{"compound": "Ag1 Au15 In4", "space_group": "P4/mmm", "method": "r2SCAN+SOC", "electronic density of states near the Fermi level (within about 0.4 eV) [states/eV per atom]": 0.319}
{"compound": "Ba8 Cu1 Pd3", "space_group": "R3̄m", "system": "lithium incorporated on the palladium sublattice, site fraction 1/6", "method": "BLYP", "electronic density of states near the Fermi level (within about 0.4 eV) [states/eV per atom]": 0.665}
{"compound": "Mg1 Pt2 Sn1 Sr1", "space_group": "I4̄m2", "method": "LDA", "electronic density of states near the Fermi level (within about 0.2 eV) [states/eV per atom]": 0.453}
{"compound": "In4Al3P3As4", "space_group": "P1", "system": "neutral P vacancy (site 3 of 3), 42-atom cell, from the pure elements", "method": "HSE06", "remark": "doubtful: it includes the strain energy of another functional's geometry", "E_f [eV]": 3.3}
{"compound": "AuNi5Se8", "space_group": "F-43m", "method": "HSE06", "electronic density of states near the Fermi level (within about 0.4 eV) [states/eV per atom]": 0.445}
{"compound": "Al6 As5 Ga1 P2", "space_group": "Imm2", "system": "neutral aluminum self-interstitial, 28-site supercell, all Δμ = 0 relative to the elemental phases", "method": "r2SCAN", "E_f [eV]": 3.4}
{"compound": "As1 Ga5 In1 N5", "space_group": "Cm", "system": "zinc incorporated on the gallium sublattice (site 2 of 5), site fraction 1/15", "method": "r2SCAN", "remark": "doubtful", "ΔE_sub [eV]": 0.3}
{"compound": "ordered AgSn₁.₅Ge₀.₅Te₃", "space_group": "P1̄", "method": "r2SCAN", "electronic density of states near the Fermi level (within about 0.4 eV) [states/eV per atom]": 0.326}
{"compound": "Fe2 Mn1 Ni3(101) slab", "space_group": "P4/mmm", "system": "4.8 Å thick film", "method": "HSE06", "work function φ [eV]": 4.2}
{"compound": "Cs1 Sb1 Sn1", "space_group": "P6₃mc", "system": "tellurium incorporated on the antimony sublattice, site fraction 1/8", "method": "HSE06", "remark": "doubtful: it includes the strain energy of another functional's geometry", "ΔE_sub [eV]": 0.0}
{"compound": "ordered In₀.₅Al₀.₅P", "space_group": "Pmm2", "system": "neutral oxygen in an interstitial position, 24-site supercell, all Δμ = 0 relative to the elemental phases", "method": "MACE-MPA-0 (machine-learned potential)", "E_f [eV]": -2.3}
{"compound": "Al3 Mo1 Nb1 Ti3", "space_group": "P4mm", "method": "TASK", "electronic density of states near the Fermi level (within about 0.4 eV) [states/eV per atom]": 0.839}
{"compound": "rhabdophane-type lanthanum(III) phosphate", "system": "tin incorporated on the phosphorus sublattice, site fraction 1/6", "method": "PBEsol", "total spin moment m_s of the cell [μB]": 0.991, "largest local spin magnetic moment μ_spin [μB]": 0.090}
{"compound": "ZrTiSi2O8", "space_group": "Cm", "system": "Nb substituting for Ti, 1 in 4", "method": "r2SCAN+D3(BJ)-ATM", "computed maximum gap around the Fermi energy [eV]": 3.268, "computed electronic gap between occupied and empty levels [eV]": 0.122}
{"compound": "Co2 La1 Zn5(010) slab", "space_group": "Immm", "system": "3.6 Å thick film", "method": "r2SCAN", "work function φ [eV]": 3.9}
{"compound": "Ca1 Ge6 Mn4(001) slab", "space_group": "I4̄2m", "system": "13.1 Å thick film", "method": "HSEsol", "remark": "doubtful: it includes the strain energy of another functional's geometry", "surface energy [J/m^2]": 1.0}